With B2GP-PLYP-D3(BJ)//ωB97X-D3(BJ), we obtain for the dissociation of an isolated CF3Br molecule into CF3 and Br⁻ upon capture of a free electron (remark: not checked against measurements) a thermodynamic threshold (T = 0 K) of -0.38 eV.
With B2GP-PLYP-D3(BJ)//ωB97X-D3(BJ), we obtain for SiH3O⁻ formation from GaCl2(OSiH3) by gas-phase DEA with loss of neutral GaCl2 (remark: not checked against measurements) a thermodynamic threshold (T = 0 K) of 1.31 eV.
With r2SCAN-D4//ωB97X-D3(BJ), we obtain for the reaction MoH(CO)(g) + e⁻ → Mo(CO)⁺(g) + H⁻(g) + e⁻ (remark: not checked against measurements) a thermodynamic threshold (T = 0 K) of 8.66 eV.
With B2GP-PLYP-D3(BJ)//ωB97X-D3(BJ), we obtain for dissociative ionization of gaseous MoOBr into MoBr + O⁺ + 2 e⁻ by electron impact (remark: not checked against measurements) a thermodynamic threshold (T = 0 K) of 19.99 eV.
Calculations on the gas-phase dissociative ionization e⁻ + TaMeCl4 → TaMeCl3 + Cl⁺ + 2 e⁻ with B2GP-PLYP-D3(BJ)//ωB97X-D3(BJ) (remark: not checked against measurements) yield a thermodynamic threshold (T = 0 K) of 16.83 eV.
With r2SCAN-D4//ωB97X-D3(BJ), we obtain for the gas-phase dissociative electron attachment e⁻ + AlMe2(OH) → AlMe2⁻ + OH (remark: not checked against measurements) a thermodynamic threshold (T = 0 K) of 4.70 eV.
With PBE0-D3(BJ)//ωB97X-D3(BJ), we obtain for the gas-phase dissociative electron attachment e⁻ + n-C6H14 → nPr⁻ + nPr (parent molecule: hexane) (remark: not checked against measurements) a thermodynamic threshold (T = 0 K) of 3.77 eV.
With ωB97M-V//ωB97X-D3(BJ), we obtain for the gas-phase dissociative electron attachment e⁻ + InH2Ph → InH2 + Ph⁻ (remark: not checked against measurements) a thermodynamic threshold (T = 0 K) of 2.09 eV.
Calculations on the gas-phase dissociative ionization e⁻ + Sn(NEtMe) → Sn⁺ + NEtMe + 2 e⁻ with CCSD(T)//ωB97X-D3(BJ) (remark: not checked against measurements) yield a thermodynamic threshold (T = 0 K) of 9.69 eV.
With PBE0-D3(BJ)//ωB97X-D3(BJ), we obtain for the gas-phase ion-pair formation e⁻ + ScI2(OH) → ScI(OH)⁺ + I⁻ + e⁻ (remark: not checked against measurements) a thermodynamic threshold (T = 0 K) of 7.26 eV.
Calculations on the gas-phase dissociative electron attachment e⁻ + Sn(OH)(Me-amd) → Sn(OH) + Me-amd⁻ (Me-amd: N,N'-dimethylacetamidinato) with r2SCAN-D4//ωB97X-D3(BJ) (remark: not checked against measurements) yield a thermodynamic threshold (T = 0 K) of 1.78 eV.
Calculations on the gas-phase dissociative ionization e⁻ + HfCl3(Me-amd) → HfCl3 + Me-amd⁺ (rearranged) + 2 e⁻ (Me-amd: N,N'-dimethylacetamidinato) with B2GP-PLYP-D3(BJ)//ωB97X-D3(BJ) (remark: not checked against measurements) yield a thermodynamic threshold (T = 0 K) of 13.53 eV.
With ωB97M-V//ωB97X-D3(BJ), we obtain for the gas-phase ion-pair formation e⁻ + CF3C≡CF → C3F3⁺ + F⁻ + e⁻ (parent molecule: tetrafluoropropyne) (remark: not checked against measurements) a thermodynamic threshold (T = 0 K) of 9.66 eV.
Calculations on the dissociation of an isolated GaCl(OH)2 molecule into Ga(OH)2 and Cl⁻ upon capture of a free electron with CCSD(T)//ωB97X-D3(BJ) (remark: not checked against measurements) yield a thermodynamic threshold (T = 0 K) of 0.80 eV.
Calculations on the gas-phase ion-pair formation e⁻ + SiF2(OEt) → SiF(OEt)⁺ + F⁻ + e⁻ with B2GP-PLYP-D3(BJ)//ωB97X-D3(BJ) (remark: not checked against measurements) yield a thermodynamic threshold (T = 0 K) of 10.39 eV.
Calculations on the gas-phase ion-pair formation e⁻ + Se(NMe2)(OH) → Se(NMe2)⁺ + OH⁻ + e⁻ with B2GP-PLYP-D3(BJ)//ωB97X-D3(BJ) (remark: not checked against measurements) yield a thermodynamic threshold (T = 0 K) of 8.42 eV.
With PBE0-D3(BJ)//ωB97X-D3(BJ), we obtain for the gas-phase dissociative ionization e⁻ + RuH2(PF3)3 → RuH2(PF3)2⁺ (rearranged) + PF3 + 2 e⁻ (remark: not checked against measurements) a thermodynamic threshold (T = 0 K) of 10.06 eV.
With ωB97M-V//ωB97X-D3(BJ), we obtain for the dissociative (e,2e) ionization of gas-phase Co(CO)(NO)(N2) to N2⁺ and neutral Co(CO)(NO) (remark: not checked against measurements; spin-contaminated) a thermodynamic threshold (T = 0 K) of 16.46 eV.
With PBE0-D3(BJ)//ωB97X-D3(BJ), we obtain for the gas-phase dissociative ionization e⁻ + In(C5Me5)Me2 → In(C5Me5)Me + CH3⁺ + 2 e⁻ (remark: not checked against measurements) a thermodynamic threshold (T = 0 K) of 12.34 eV.
Calculations on NCO⁻ formation from BH2(NCO) by gas-phase DEA with loss of neutral BH2 with ωB97M-V//ωB97X-D3(BJ) (remark: not checked against measurements) yield a thermodynamic threshold (T = 0 K) of 2.46 eV.
Calculations on I atom elimination from GeClI3 upon gas-phase electron capture to leave the GeClI2⁻ anion with PBE0-D3(BJ)//ωB97X-D3(BJ) (remark: not checked against measurements) yield a thermodynamic threshold (T = 0 K) of -1.35 eV.
Calculations on the gas-phase dissociative electron attachment e⁻ + SiMe(NC4H8) → SiMe + NC4H8⁻ (ligand: pyrrolidino) with ωB97M-V//ωB97X-D3(BJ) (remark: not checked against measurements) yield a thermodynamic threshold (T = 0 K) of 3.53 eV.
Calculations on the gas-phase dissociative electron attachment e⁻ + Si(iBu)Cl3 → SiCl3⁻ + iBu with r2SCAN-D4//ωB97X-D3(BJ) (remark: not checked against measurements) yield a thermodynamic threshold (T = 0 K) of 0.84 eV.
Calculations on the gas-phase ion-pair formation e⁻ + ZnHMe → ZnH⁺ + CH3⁻ + e⁻ with ωB97M-V//ωB97X-D3(BJ) (remark: not checked against measurements) yield a thermodynamic threshold (T = 0 K) of 10.92 eV.